Crystal	Symmetry	System	Method	Remark	Result
surface reaction SiH₂Cl₂(ads) → SiHCl₂(ads) + H(ads) on Co/Si-terminated CoSi(100) with 13.7 Si adatoms per nm²	-	slab area 1.17 × 10⁻¹⁴ cm² per cell	harmonic transition-state theory on optB88-vdW//rev-vdW-DF2	the same calculation in rev-vdW-DF2 missed its lab check on clean surfaces' barriers	log10 of the forward rate constant in s⁻¹ at 200 °C 7.3; log10 of the forward rate constant in s⁻¹ at 300 °C 8.2; log10 of the forward rate constant in s⁻¹ at 400 °C 8.8; log10 of the reverse reaction rate per site in s⁻¹ at unit coverages and 300 °C 0.0; log10 of the reactive sticking coefficient at 300 °C -3.5
anatase titanium(IV) oxide	I4₁/amd	Al-N pair (AlTi–NO), charge +4, C1 symmetry, local vibrational mode: the 2nd highest of 4, an asymmetric O-N-O stretch	DFT (r2SCAN)	its lab check passed, but had no case like this; the structure may be metastable in r2SCAN	harmonic wavenumber 1250 cm⁻¹; harmonic LVM frequency (defect nitrogen as ¹⁵N instead of ¹⁴N) 1224 cm⁻¹; harmonic frequency ω with an O atom 1.27 Å away from the defect's N labeled as ¹⁸O instead of ¹⁶O 1231 cm⁻¹
reaction Rh(acac)(cod)* → Rh(cyclo[CCH2CH2CHCHCH2CH2CH])(acac)* + H* on Rh(211) precovered with 1.1 acac per nm²	-	1.78 nm² cell, acac: acetylacetonate, cod: 1,5-cyclooctadiene	optB88-vdW//rev-vdW-DF2	the same calculation in rev-vdW-DF2 missed its lab check on clean surfaces' barriers; the clean surface was searched harder than the layer	change in transition-state energy from the clean surface, with both energies relative to the gas -0.07 eV
adsorbed SiH₃SiH₂ on the mixed Ru/Si-terminated (110) surface of CsCl-type RuSi with a precoverage of 8.2 Si atoms per nm²	-	slab area 0.97 × 10⁻¹⁴ cm² per cell	r²SCAN+rVV10//rev-vdW-DF2	the same calculation in rev-vdW-DF2 missed its lab check on clean surfaces; the surface itself rearranges; an adsorbed state may be short-lived	ΔE_form (ref. SiH₄(g) and H₂(g)) -0.95 eV